Calculated properties

Sr2(O2)Br3 [C2/m] was studied in r2SCAN+rVV10, where its energy separation to the next valence band of the same spin equals 0.33 eV.